| Crystal | Symmetry | Theory | Result |
|---|---|---|---|
| Li5La5Si4N12 | P-4b2 | DFT (r2SCAN) | basal-plane hole effective mass 7.9 m0; effective mass of holes in the c direction 11 m0 |
| Hf4ZnSnC2 | P-6m2 | DFT (r2SCAN) | resistivity–mean free path product along the worst axis 95.8 ×10⁻¹⁶ Ω m² |
| La2Ni2Ge | C2/c | DFT (r2SCAN) | Bader partial charge averaged over La sites 1.24 e; Bader partial charge averaged over Ni sites -0.72 e; Bader partial charge averaged over Ge sites -1.03 e |
| Zr3TiNb3N8 | R-3m | DFT (r2SCAN) | N 2p orbital occupancy per atom 4.1; nitrogen 2p band centre (filled states only, Fermi level at zero) -5.11 eV |
| PdSe6Cl2 | P21/c | r2SCAN+rVV10 | effective mass m_n* for electrons 21° away from [101] 0.45 m0; electron effective mass along b 3.3 m0; conduction-band effective mass at 30° from the a axis 14 m0 |
| Sr3N2 | Ia-3 | DFT (r2SCAN) | zz component of the Sr electric-field-gradient tensor in its principal axis system -7.90 ×10²¹ V/m²; η_Q(Sr) 0.97; magnitude of e²qQ/h at the Sr site 58.2 MHz; highest-frequency Sr NQR line 8.92 MHz |
| Cs2Ca(CO3)2 | R-3m | r2SCAN shifted to the HSE06 gap | refractive index extrapolated to infinite wavelength 1.63; optical dielectric constant 2.67; refractive index at 589 nm 1.65; long-wavelength refractive-index anisotropy 0.135; refractive-index anisotropy at 589 nm 0.143; Abbe's number 62 |
| Mg6CoO8 | Fm-3m | r2SCAN+U | elastic stiffness C11 288 GPa; elastic stiffness C12 86.6 GPa; elastic stiffness C44 123 GPa |